Calculated properties

Q: What does r²SCAN+SOC give for LuHf3Pd4 [Cm] (remark: doubtful: it includes the strain energy of another functional's geometry)?
A: The LuPd–HfPd mixing energy (Cmcm endmembers as reference) is 13.78 meV/atom.